HSE06 run on Ta₂Ni₃(1 0 0) surface in No. 129, slab thickness = 4.7 Å (remark: doubtful: it includes the strain energy of another functional's geometry) finished: surface energy = 3.18 J/m²
PBEsol run on Pt₅Cu₄(1 0 0) surface in No. 139, slab thickness = 16.1 Å finished: surface energy = 1.95 J/m²
SCAN+rVV10 run on LaCoAl(0 0 1) surface in No. 14, slab thickness = 10.1 Å (remark: doubtful: it includes the strain energy of another functional's geometry) finished: surface energy = 1.48 J/m²
r²SCAN+SOC run on Pt₂CuZn(112̄0) surface in No. 166, slab thickness = 8.3 Å (remark: doubtful: it includes the strain energy of another functional's geometry) finished: surface energy = 1.80 J/m²